DFT results

tetragonal ScPb2NbO6 (P4/mmm) | PET-OMat-S (machine-learned potential) | volume: 14 Å³/atom